Task: estimate the r²SCAN+rVV10 with HSE06 band edges result for an AuSn4(010)/hexagonal CdS(10-10) stack (remark: this method failed a lab check: a barrier's change between two metals on one substrate).
Answer: electron barrier 0.183 eV and hole barrier 2.01 eV

Task: estimate the r²SCAN+rVV10 with HSE06 band edges result for a PtSe2(0001)/AgInO2(01-12) stack (remark: this method failed a lab check: a barrier's change between two metals on one substrate).
Answer: electron barrier 0.448 eV and hole barrier 1.17 eV

Task: estimate the r²SCAN+rVV10 with HSE06 band edges result for a Ba2ZrS4(001)/Mg2V2O7(010) stack.
Answer: valence offset (film less substrate) 2.69 eV and conduction offset (film less substrate) -0.170 eV

Task: estimate the r²SCAN+rVV10 with HSE06 band edges result for orthorhombic perovskite-type NaTaO3(120) covered by Sb(0001).
Answer: electron barrier 0.219 eV